Calculated properties

When MnNb3O4 (Pm-3n) is calculated with DFT-r2SCAN (remark: the magnetic order is undecided), the maximum on-site magnetic moment is 3.55 μ_B, the saturation magnetization is 0.00 T and the absolute spin polarisation at the Fermi level is 0.00 %.